{"formula": "3R-MoS2", "sg": "R3m", "case": "W in an interstitial position", "xc": "G0W0 from r²SCAN + r²SCAN+rVV10 relaxation energies", "remark": "a lower state may be missing; spin-orbit coupling matters here, and is left out; less sure for a partly filled d or f shell; not converged with the cell's size; not checked against measurements", "transition level above valence band (+2/+1) [eV]": 0.44, "transition level above valence band (+1/0) [eV]": 0.95}
{"formula": "tetragonal GeO2", "case": "substitutional P impurity at the Ge site", "xc": "r²SCAN with HSE06 band edges + a hydrogenic model with r²SCAN's band mass", "remark": "the host's gap may be too narrow; this method missed its lab check", "transition level above valence band (+1/0) [eV]": 3.73, "transition level below conduction band (+1/0) [eV]": 0.02}
{"formula": "wurtzite ZnO", "sg": "P63mc", "case": "Si on O's site", "xc": "HSE06", "remark": "the host's gap may be too narrow", "transition level above valence band (+4/+2) [eV]": 1.72, "transition level below conduction band (+4/+2) [eV]": 0.83}
{"formula": "zinc-blende GeSi", "sg": "F-43m", "case": "Sr on Ge's site", "xc": "DD-RSH-CAM", "remark": "not converged with the cell's size", "transition level above valence band (0/-1) [eV]": 0.42, "transition level below conduction band (0/-1) [eV]": 0.59}